Within DFT (LDA), a (101)-oriented surface of H4Li2Pd (I4/mmm, No. 139) (film thickness 3.7 Å) is found to have an IP of 5.56 eV.

Within PBE0@PBE, a sheet of GaIn5Se3Te3 (Cm, No. 8) (1-layer-thick film) (remark: doubtful) is found to have an IP of 6.35 eV.

Neutral v_I (next to 3 Mg) in a sheet of CaI6Mg2 (27-site supercell) was studied in hybrid DFT (HSE06), where its IP equals 4.23 eV.

Within HSE06@PBE, a sheet of BiSbSeTe2 (C2/m, No. 12) (3L) is found to have an IP of 4.91 eV.

Within hybrid DFT (HSE06), a (11-20) film of NaBiS2 (about 8 Å thick ({110} on the underlying cubic axes), with Sb for the outermost Bi) is found to have an IP of 5.26 eV.

Within PBE+D3(BJ), a (100)-oriented surface of Al2AsInP2 (Imm2, No. 44) (film thickness 4.0 Å) is found to have an IP of 5.66 eV.

A sheet of BiSbTe3 (R3m, No. 160) (2L) was studied in r2SCAN+rVV10 (remark: doubtful), where its IP equals 5.00 eV.

Within DFT (PBEsol), a (11-20)-oriented surface of ClTeY (P6_3mc, No. 186) (film thickness 8.5 Å) is found to have an IP of 5.22 eV.